Computed values

Within PBEsol, polar orthorhombic (Pca21) Hf0.5Zr0.5O2 with La on 6.25% of the cation sites and compensating vacancies on 1.56% of the O sites ((111) film at +2% biaxial strain, one quasi-random Hf15Zr15La2O63 cell, single domain, axis 1 the long one and 3 along the polarization as counted from fluorite) (remark: not checked against measurements) is found to have an effective piezoelectric coefficient d33,f of a clamped film along the film normal of -1.13 pm/V. cerium-doped HfO2 in the polar Pca2_1 phase, Ce on 6.25% of cation sites (Hf30Ce2O64 SQS (one configuration), (111) film, in-plane strain 0% biaxial, single domain, long axis labelled 1, polarization axis labelled 3 with its sense taken from the fluorite parent) was studied in LDA (remark: not checked against measurements), where its effective piezoelectric coefficient d33,f of a clamped film along the film normal equals -1.82 pm/V.